Calculated properties

CdMg3SeTe3 (space group Pmm2) was studied in LDA, where its incompressibility equals 44 GPa.
ferroelectric LiNbO3 (space group R3c) was studied in MACE-MPA-0 (machine-learned potential), where its incompressibility equals 94 GPa. Experimentally, it has a bulk modulus of 112 GPa.
Within PBEsol, In3PAsSb (space group Cm) is found to have an incompressibility of 54 GPa.
orthorhombic ZrTiGe2O8 (space group Immm) was studied in rigid-ion Morse (force field), where its incompressibility equals 263 GPa.